Computed values

r2SCAN+rVV10 run on bare hexagonal La2O3(0001), etch step CH3F(g) → CH3 (on 1 O) + F (on 3 La), with the surface's La-O formed (CH3F breaking its C-F bond), 1.20 nm² cell finished: highest occupied level of the slab (before the step, relative to vacuum) = -5.80 eV, lowest unoccupied level of the slab (before the step, relative to vacuum) = -1.34 eV, change in the cell's outward dipole (at the transition state, from the surface before the step) = 0.31 e Å
r2SCAN+rVV10 run on slab of AlN(101̄0) with one OH adsorbed at each top-layer Al site and one H at each top-layer N site, etch step *Al + *NH + HF(g) + NH3(g) → *Al-F + *NH-H + NH3(g) (HF splitting its H-F bond over Al and NH, with NH3 as the proton's relay), 0.93 nm² cell (remark: the surface is metastable, as it has a lower form) finished: highest occupied level of the slab (before the step, relative to vacuum) = -6.95 eV, lowest unoccupied level of the slab (before the step, relative to vacuum) = -1.85 eV
r2SCAN+rVV10 run on dimerized Si(100)-(2×1) with one terminal Si-F bond per dimer atom, etch step F2(g) → F (on a further Si) + F (on the site's neighbour Si and the site's own Si), with the surface's Si-Si (the named bond) parted (the first reaction of F2 near the Si-Si back bond of (*Si)2(*SiF)SiF; biaxially strained by -2%), 1.14 nm² cell (remark: its k-points omit Γ, so the gap may be too wide) finished: highest occupied level of the slab (before the step, relative to vacuum) = -6.62 eV, lowest unoccupied level of the slab (before the step, relative to vacuum) = -5.21 eV
r2SCAN+rVV10 run on hydroxylated monoclinic HfO2(-111), with 2.3 terminal OH, 2.3 bridging OH and 2.3 H2O per nm², reaction O-H* + MoO2Cl2 → O-MoO2Cl* + HCl (first ligand exchange), 1.31 nm² cell finished: highest occupied level of the slab (before the step, relative to vacuum) = -6.56 eV, lowest unoccupied level of the slab (before the step, relative to vacuum) = -1.74 eV
r2SCAN+rVV10 run on dimerized Ge(100)-(2×1) with one terminal Ge-H bond per dimer atom, etch step F2(g) → 2 F (together on a further Ge), with the surface's Ge-Ge parted (the first reaction of F2 near the Ge-Ge dimer bond of (*Ge)2(*GeH)GeF), 1.28 nm² cell (remark: its k-points omit Γ, so the gap may be too wide) finished: highest occupied level of the slab (before the step, relative to vacuum) = -5.22 eV, lowest unoccupied level of the slab (before the step, relative to vacuum) = -3.83 eV
r2SCAN+rVV10 run on bare GaN(10-10), reaction ZnEt2 → ZnEt* + Et* (dissociative adsorption), 0.99 nm² cell finished: highest occupied level of the slab (before the step, relative to vacuum) = -5.87 eV, lowest unoccupied level of the slab (before the step, relative to vacuum) = -3.95 eV, change in the cell's outward dipole (with the products adsorbed, from the surface before the step) = 0.22 e Å
r2SCAN+rVV10 run on clean (110)-oriented AlAs surface, reaction As(CH3)3(g) → As(CH3)2* + CH3* (dissociative adsorption; As(CH3)2 goes to the As atom and CH3 to the Al atom) at two bonded surface atoms (bare Al and bare As), 1.36 nm² cell (remark: its k-points omit Γ, so the gap may be too wide) finished: highest occupied level of the slab (before the step, relative to vacuum) = -5.82 eV, lowest unoccupied level of the slab (before the step, relative to vacuum) = -3.97 eV
r2SCAN+rVV10 run on (2×1) Si₀.₅Ge₀.₅(100) with one chlorine atom chemisorbed on each atom of the surface dimers, etch step H(g) → H (on the site's neighbour Si), with none of the surface's bonds parted (the first reaction of H• near the Si-Si back bond of (*Si)2SiCl2; once the site has reacted with 1 Cl2), near the site: one Si that starts bonded to Si at 2.33, Si at 2.35, Si at 2.35 and Ge at 2.41 Å, 1.22 nm² cell (remark: includes the strain of a crowded layer; its k-points omit Γ, so the gap may be too wide; one random arrangement of the alloy) finished: highest occupied level of the slab (before the step, relative to vacuum) = -6.28 eV, lowest unoccupied level of the slab (before the step, relative to vacuum) = -4.85 eV
r2SCAN+rVV10 run on (0001)-oriented beta-Si₃N₄ with surface concentrations of 6.0 NH₂/nm2 and 6.0 NH/nm2, reaction N-SiH2(NHtBu)* + H → N-SiH(NHtBu)* + H2 (hydrogen abstraction by a radical; following N-H* + SiH2(NHtBu)2 → N-SiH2(NHtBu)* + tBuNH2; the grafted Si is bonded to one NH of the surface), 1.50 nm² cell finished: highest occupied level of the slab (after the step, with any gaseous product gone, relative to vacuum) = -4.03 eV, lowest unoccupied level of the slab (after the step, with any gaseous product gone, relative to vacuum) = -1.83 eV, change in the cell's outward dipole (after the step, with any gaseous product gone, from the surface before the step) = -0.03 e Å
r2SCAN+rVV10 run on α-Al₂O₃(0001) hydroxylated to 15.3 bridging OH/nm², reaction O-H* + O-Al(NMe2)2* → (O)2Al(NMe2)* + HNMe2 (later ligand exchange; following O-H* + Al(NMe2)3 → O-Al(NMe2)2* + HNMe2; the grafted Al is bonded to one O and one OH of the surface), 1.37 nm² cell finished: highest occupied level of the slab (before the step, relative to vacuum) = -4.50 eV, lowest unoccupied level of the slab (before the step, relative to vacuum) = -0.79 eV, change in the cell's outward dipole (at the transition state, from the surface before the step) = 0.26 e Å
r2SCAN+rVV10 run on amorphous SiO₂ with a surface OH density of 4.1 nm⁻², reaction (O)2Ta(NMe2)3* + H2O → (O)2Ta(NMe2)2(OH)* + HNMe2 (co-reactant's ligand exchange; following O-H* + Ta(NMe2)5 → O-Ta(NMe2)4* + HNMe2 and then O-H* + O-Ta(NMe2)4* → (O)2Ta(NMe2)3* + HNMe2; the grafted Ta is bonded to two O of the surface), 1.45 nm² cell (remark: one patch of a glass that a learned potential made) finished: highest occupied level of the slab (after the step, with any gaseous product gone, relative to vacuum) = -5.81 eV, lowest unoccupied level of the slab (after the step, with any gaseous product gone, relative to vacuum) = -1.96 eV, change in the cell's outward dipole (after the step, with any gaseous product gone, from the surface before the step) = -0.30 e Å
r2SCAN+rVV10 run on a-Si₂N₂O with coverages of 1.7 nm⁻² for NH₂, 3.4 nm⁻² for OH and 3.4 nm⁻² for NH, etch step (*N)(*O)2Si(NH2) + HF(g) + H2O(g) → (*O)2SiF(NH2) + *NH + H2O(g) (HF breaking the Si-N back bond, with H2O as the proton's relay), at the Si that starts bonded to O at 1.63, O at 1.64, N at 1.71 and N at 1.72 Å, whose 1.72 Å bond breaks, 1.18 nm² cell (remark: its edge-sharing tetrahedra may be unusually reactive; one patch of a glass that a learned potential made; one site of one small amorphous model; the surface is metastable, as it has a lower form) finished: highest occupied level of the slab (after the step, with any gaseous product gone, relative to vacuum) = -5.55 eV, lowest unoccupied level of the slab (after the step, with any gaseous product gone, relative to vacuum) = -1.13 eV, change in the cell's outward dipole (after the step, with any gaseous product gone, from the surface before the step) = 0.03 e Å
r2SCAN+rVV10 run on (0001̄)-oriented 4H-SiC in which every outermost carbon atom carries one hydrogen atom, etch step (*Si)CH3 → *SiH + CH2(g) (CH2 leaving; once the site has reacted with 2 H2), 0.98 nm² cell (remark: may include the relief of strain in an etched pit; on the hexagonally stacked one of this polytype's two terraces) finished: highest occupied level of the slab (after the step, with any gaseous product gone, relative to vacuum) = -4.24 eV, lowest unoccupied level of the slab (after the step, with any gaseous product gone, relative to vacuum) = -1.43 eV, change in the cell's outward dipole (after the step, with any gaseous product gone, from the surface before the step) = 0.01 e Å
r2SCAN+rVV10 run on Y₂O₃(111) (bixbyite, Ia-3, clean surface), etch step *Y + *OH + HCl(g) → *Y-Cl + H2O(g) (HCl turning OH into H2O; once the site has reacted with 1 HCl), 1.94 nm² cell finished: highest occupied level of the slab (before the step, relative to vacuum) = -5.76 eV, lowest unoccupied level of the slab (before the step, relative to vacuum) = -2.25 eV, change in the cell's outward dipole (at the transition state, from the surface before the step) = -0.35 e Å
r2SCAN+rVV10 run on bare rutile GeO2(110), etch step Br2(g) → Br (on 1 Ge) + Br (on 1 O) (Br2 breaking its Br-Br bond), 1.07 nm² cell (remark: sensitive to the slab's thickness) finished: highest occupied level of the slab (before the step, relative to vacuum) = -8.28 eV, lowest unoccupied level of the slab (before the step, relative to vacuum) = -6.02 eV, change in the cell's outward dipole (with the products adsorbed, from the surface before the step) = 0.19 e Å
r2SCAN+rVV10 run on monoclinic ZrO₂(1̄11) hydroxylated to 4.5 bridging OH/nm², reaction O-H* + Zr(MeCp)2Me(OMe) → O-Zr(MeCp)2(OMe)* + CH4 (first ligand exchange), 1.33 nm² cell finished: highest occupied level of the slab (before the step, relative to vacuum) = -6.53 eV, lowest unoccupied level of the slab (before the step, relative to vacuum) = -2.10 eV, change in the cell's outward dipole (at the transition state, from the surface before the step) = 0.51 e Å, Hirshfeld charge of the reacting H atom (at the transition state) = 0.03 e
r2SCAN+rVV10 run on H-terminated Si(001)-(2×1) slab with both in-plane lattice constants changed by −3.0%, neutral Al atom on Si's site, 2.22 nm² cell (remark: its k-points omit Γ, so the gap may be too wide) finished: highest occupied level of the slab (with Al in the top atomic layer, without that site's H, relative to vacuum) = -4.80 eV, lowest unoccupied level of the slab (with Al in the top atomic layer, without that site's H, relative to vacuum) = -3.69 eV